[ωB97M-V//ωB97X-D3(BJ)] loss of CO from Cr(CO)4(OH2) to give Cr(CO)3(OH2) in the gas phase (remark: not checked against measurements): BDE(0 K) = 1.39 eV
[r2SCAN + Landauer transport] Ti at the Σ9 (114)[1-10] symmetric tilt grain boundary in bcc W, substituting for W, 2.35 solute atoms per nm² (remark: this method missed its lab check on pure metals' clean boundaries; may not be converged): added area-specific resistance vs. the undoped boundary = -0.040 fΩ m², resistance-area product = 1.29 fΩ m², 1 − T̄ (T̄ = mean electron transmission probability) = 52.8 %, G/A (Landauer) = 0.4107 ×10¹⁵ S/m²
[HSE06 on r2SCAN geometries] amorphous In-Ga-Zn oxide (In:Ga:Zn = 3:1:1), In atom (bonded to 4 O; to 5 O without the defect; 2.50 Å from the defect) at an O vacancy (charge +2; the missing O was bonded to 4 In; nearest metals In at 2.2 Å, In at 2.5 Å, In at 2.6 Å, In at 2.7 Å and In at 3.1 Å) (remark: such values missed their lab check, which had only other elements; a learned potential made the glass): ¹¹⁵In NMR quadrupolar coupling parameter C_Q = 331 MHz
[LAK on r2SCAN geometries] amorphous indium zinc oxide with an atomic In:Zn ratio of 1:2, O atom (bonded to 4 Zn; 2.82 Å from the defect) (the lower in coupling of 2 such) at interstitial H (charge -1; as H on metal; nearest metals Zn at 1.8 Å, In at 2.0 Å, Zn at 2.8 Å, Zn at 3.0 Å and In at 3.0 Å) (remark: such values missed their lab check; a learned potential made the glass; usually not the lowest form at this charge): nuclear quadrupole coupling constant C_Q of ¹⁷O = -2.60 MHz
[r²SCAN] amorphous Ga-Zn oxide (Ga:Zn = 1:2), Zn atom (bonded to 4 O; 3.91 Å from the defect) at interstitial H (charge -1; as H on metal; nearest metals Ga at 1.6 Å, Ga at 2.4 Å, Zn at 3.0 Å, Zn at 3.2 Å and Zn at 3.3 Å) (remark: such values missed their lab check; a learned potential made the glass; usually not the lowest form at this charge; includes a lasting rearrangement of the glass): ⁶⁷Zn quadrupolar coupling constant C_Q = 19.7 MHz, electric field gradient asymmetry parameter = 0.35
[r2SCAN+rVV10] OH-covered monoclinic HfO2(-111) (2.3 terminal OH nm⁻², 2.3 bridging OH nm⁻²), band of the antisymmetric Mo-O stretch of O bonded to Hf and Mo (2 modes per cell) at the reacting site before the step O-MoO2Cl* + H2O → O-MoO2(OH)* + HCl (earlier: MoO2Cl2 binds at O-H and loses Cl as HCl), 1.3 nm² cell (remark: such values missed their lab check in r2SCAN+rVV10): harmonic band position averaged over modes with intensities as weights = 821 cm⁻¹
[r²SCAN] rutile TiO2 (space group P42/mnm, no. 136), copper on the titanium site, charge -3 (remark: such values missed their lab check): initial-state O 1s core-level shift (CLS) in binding energy vs. pristine bulk, mean over 2 atoms 2.0 Å from the defect centre = 0.15 eV, initial-state O 1s core-level shift (CLS) in binding energy vs. pristine bulk, mean over 4 atoms 2.1 Å from the defect centre = -0.12 eV, initial-state O 1s core-level shift (CLS) in binding energy vs. pristine bulk, mean over 4 atoms 3.5 Å from the defect centre = 0.01 eV
[B3LYP-D4/C-PCM with no outer waters] aqueous [Ti(C3H2O4)2(OH)(H2O)]⁻ ion, octahedral, singlet, ligand bound by 4 carboxyl O; ligand, in any protonation state: malonate: largest harmonic wavenumber = 3821 cm⁻¹
[HSE06 ΔSCF] HfO2 on Si(001), O atom (bonded to 3 Hf at 2.08 to 2.12 Å; 3.1 Å from the defect's centre; 2.4 Å into the amorphous HfO2 from the interface) at a Si dangling bond (backed by three Si) with added F (charge 0; 0.1 Å into the amorphous HfO2 from the interface) in a stack (remark: atoms' shifts narrowly missed their lab check; one small model of the interface): ΔE_B(O 1s) referenced to the average line position inside the a-HfO2 layer without the defect = -0.11 eV
[PBEsol] Ru (space group P63/mmc), randomly placed Ge atoms on Ru sites, 12.0 per 100 lattice sites: typical spacing from one germanium atom to the closest other germanium atom = 2.83 Å, typical distance d(Ge–Ru) to the closest Ru atom = 2.59 Å, typical spacing from one ruthenium atom to the closest other ruthenium atom = 2.60 Å
[r2SCAN-D4/SMD//B3LYP-D4] the aqueous cleavage of the Si-N bond of Si(NHSiH3)2(NH2)-NHSiH3 (a cluster model of silicon nitride) by F⁻ with NH4⁺, 3 further explicit waters, etchant at 1 mol/L, its parts already together, associative path (remark: this method missed its lab check; in ωB97M-V/SMD it lies below a neighboring minimum, so is no barrier from that side): Gibbs free energy of the second transition state (H transfer) relative to the separated reactants at 25 °C = 18.3 kJ/mol
[LAK on r2SCAN geometries] In-Ga-Zn oxide (amorphous, 3:2:1 metal atomic ratio), Ga atom (bonded to 5 O; 3.46 Å from the defect) at an O vacancy with one H 2.4 Å away (charge -1; as H on metal; the missing O was bonded to 1 In, 1 Ga and 2 Zn; the metals nearest to the vacant site are In at 1.7 Å, In at 1.9 Å, Ga at 2.5 Å, In at 2.5 Å and In at 3.4 Å) (remark: such values missed their lab check; a learned potential made the glass; it may ionize in a larger cell; metals trap two of the electrons, and in HSE06 such forms are almost never as stable as charge +1): ⁷¹Ga quadrupolar coupling constant C_Q = 14.0 MHz